Simulation summary

Crystal & System & Method & Breaking Nb–Cl bond length [Å] & Mayer bond index of the breaking Nb···Cl bond & Breaking Si–H bond length [Å] & Mayer bond index of the breaking Si···H bond & d(Nb–H) of the forming bond [Å] & Nb–H Mayer bond order (forming bond) \\
\hline
the transition state of the gas-phase ligand exchange NbH3Cl2 + SiH4 → NbH4Cl + SiH3Cl & singlet path & ωB97X-D3(BJ) & 2.51 & 0.56 & 1.63 & 0.53 & 1.87 & 0.41 \\